| compound | symmetry | method | free path beyond which half of the heat is carried at 300 K by the Boltzmann equation in HSE06 [nm] | share of the heat-carrying phonons' scattering that is by four-phonon collisions at 300 K by the Boltzmann equation in HSE06 [%] |
|---|---|---|---|---|
| FeCrTeO6 | P42nm | HSE06 | 99.3 | 2.6 |